Simulation summary

r²SCAN predicts that the TiZrBi2O7(110) surface in P41 has a surface energy of 0.87 J/m2.
r2SCAN+rVV10 gives the BF12C2ClO2(010) surface in P1 a surface energy of 0.09 J/m2.
r²SCAN predicts that the (103) surface of LaNiRuP2 in I-4m2 has a surface energy of 0.98 J/m2.
r2SCAN+U predicts that the Ta7Cu3O19(10-1) surface in P-1 (remark: may be polar) has a surface energy of 1.33 J/m2.
r2SCAN+rVV10 predicts that the GaSe2(101) surface in Pnnm has a surface energy of 0.25 J/m2.
r²SCAN gives the (010) surface of Ta2Nb4PtAl in Pmmm a surface energy of 2.42 J/m2.
r²SCAN gives the TiHf3O8(-112) surface in P-1 a surface energy of 1.12 J/m2.
r²SCAN gives the Gd2SiB(001) surface in Amm2 a surface energy of 0.94 J/m2.
r²SCAN predicts that the Cu10Hf7(221) surface in Cmce has a surface energy of 2.16 J/m2.
r2SCAN+rVV10 predicts that the Cd5P2I4(10-11) surface in P31m has a surface energy of 0.34 J/m2.
r2SCAN+rVV10 gives the (310) surface of Cd4BeSe5 in I-4 a surface energy of 0.63 J/m2.
r²SCAN predicts that the VB(116) surface in I41/amd has a surface energy of 3.87 J/m2.
r²SCAN predicts that the AuAgTl2Ge2Te6(010) surface in C2/c has a surface energy of 0.17 J/m2.
r2SCAN+rVV10 gives the (001) surface of Sr3Al2P4 in C2/c a surface energy of 0.86 J/m2.
r2SCAN+rVV10 gives the (01-15) surface of GaAlSb2 in R3m (remark: may be polar) a surface energy of 0.90 J/m2.
r²SCAN predicts that the Nd3ON2(001) surface in Immm has a surface energy of 0.97 J/m2.